Calculated properties

## TaCp(CO)3 adsorbed on N-terminated ε-TaN(10-11)
rev-vdW-DF2 results
remark: some starts fell apart, so it may be short-lived
longest C-O bond length in the adsorbate: 1.43 angstrom

## La impurity at the bcc Mo Σ7 (321)[1̄11] symmetric tilt GB, segregation site: most compressed Mo, boundary area per solute atom = 0.93 nm²
r²SCAN results
remark: this method missed its lab check
energy change on moving the solute from a substitutional site in bulk Mo to the segregation site: -0.62 eV

## initially clean Si(111)-(2×2) adatom–rest-atom surface after adsorption of 15.6 Br atoms per nm², reaction HBr(g) → Br(surface) + 1/2 H2(g), 1.53 nm^2 surface supercell
r2SCAN+rVV10 results
remark: this method missed its lab check on metals; a rebuilt layer, which a real surface needn't reach
average reaction energy from zero to this coverage: -1.06 eV

## In-Zn-O in the amorphous phase (In:Zn at. ratio 5:1), In atom (bonded to 5 O; to 6 O without the defect; 2.27 Å from the defect) at an O vacancy (charge +2; the missing O was bonded to 3 In; nearest metals In at 2.3 Å, In at 2.5 Å, In at 3.0 Å, In at 3.6 Å and In at 3.7 Å)
r²SCAN results
remark: such values missed their lab check, which had only other elements; a learned potential made the glass; includes a lasting rearrangement of the glass
C_Q(¹¹⁵In): 285 MHz
quadrupolar asymmetry parameter ηQ: 0.72

## α-quartz SiO₂(0001) at a coverage of 9.7 F nm⁻², etch step (*O)2SiF2 + HF(g) + H2O(g) → (*O)SiF3 + *OH + H2O(g) (HF breaking the Si-O back bond, with H2O as the proton's relay), supercell cross-section 1.44 nm²
r2SCAN+rVV10 results
remark: a state may be no true minimum
Δμ⊥ per cell (outward positive, post-step minus pre-step surface, any gas product gone): 0.09 e Å

## c-boron nitride, potassium replacing boron (KB)
r2SCAN with HSE06 band edges results
remark: not converged with the cell's size; may be too deep; a charge may not be stable; the host's gap may be too narrow
trap level Et − Ev (+/0): 1.91 eV
trap depth Ec − Et (+/0): 3.88 eV

## Ga-Zn-O in the amorphous phase (Ga:Zn at. ratio 5:1), O atom (bonded to 3 Ga; 3.92 Å from the defect) at an O vacancy (charge +2; the missing O was bonded to 3 Ga; nearest metals Ga at 2.3 Å, Ga at 2.3 Å, Ga at 2.9 Å, Ga at 3.0 Å and Zn at 3.3 Å)
r²SCAN results
remark: not checked against measurements; a learned potential made the glass; includes a lasting rearrangement of the glass; without the cell's charged background, about 0.2 eV higher per unit of positive charge; with the core hole its sign may differ
initial-state O 1s binding energy relative to the average for oxygen in the defect-free film: -0.10 eV
initial-state ΔBE(O 1s) vs. the same atom without the defect: 0.07 eV

## F/TiN(100) at a coverage of 2.8 atoms/nm² on the initially bare surface, recoil ejection of TiF from the surface, center-of-mass impulse on TiF along the outward normal, with its Ti atom 1.82 Å below the highest atom and 5 Ti-N bonds to the substrate, cell area 0.71 nm², T = 0 K
RPBE on r2SCAN geometries results
remark: not checked against measurements
E_removal (neutral TiF to infinite separation, unrelaxed): 7.47 eV

## cleavage of the Si–Si bond in the Si cluster model Si(SiH₃)F₂-SiH₃ by aqueous OH⁻, 1 further explicit water, 1 mol/L etchant, associative path other than the lowest one found
LC-ωPBE-D3(BJ)/SMD//B3LYP-D4 results
remark: this method missed its lab check; rough, as a constrained structure stands in for a saddle; with so few waters the barrier may be far off
Gibbs free energy barrier at 25 °C (largest rise from the reactants or any preceding minimum): 58.3 kJ mol⁻¹

## TS1 for Y–O cleavage by H₃PO₄ in the Y₂O₃ cluster model Y(OH)F(H₂O)-OY(OH)₂(H₂O) in aqueous solution, 3 further explicit waters, etchant at 1 mol/L, a path on which the metal first binds the new group; at this point: Y-O forms
ωB97M-V/SMD//B3LYP-D4 results
Wiberg bond index (WBI) for the incipient Y–O bond: 0.11

## oxygen interstitial (O_i) in low-density amorphous InGaZnO₄, density 4.75 g/cc, site that relaxes to a peroxide ion in charge state 0, with one O bonded to Zn at 1.96 Å and Ga at 2.13 Å and the second O to Zn at 2.02 Å and In at 2.16 Å
HSE06 (relaxed in HSE06) results
remark: a learned potential made the glass; not checked against measurements, and a related check on crystals missed; one site in one model; a lower form of another sort isn't counted
trap depth Ec − Et (-/2-): 1.62 eV
trap level Et − Ev (-/2-): 1.10 eV

## thermal ALD of RuAl on Al/Ru-terminated RuAl(110) from RuO4, then Al(CH3)3, doses: 10 Pa for 2 s then 100 Pa for 10 s, with 5 s purges
a mean-field microkinetic model on RPBE//rev-vdW-DF2 (worse than guessing on published processes) results
remark: this model missed its lab check; saturation is unsure, as dense layers rebuild the surface; no growth of RuAl, with solid Al2O3 favoured; that may be false, as this functional puts deposition too far uphill
net GPC (Al, 100 °C): 0.00 atoms/nm²
net GPC (Ru, 100 °C): 0.00 atoms/nm²
net GPC (Al, 200 °C): 0.00 atoms/nm²
net GPC (Ru, 200 °C): 0.00 atoms/nm²
net GPC (Al, 300 °C): 0.00 atoms/nm²
net GPC (Ru, 300 °C): 0.00 atoms/nm²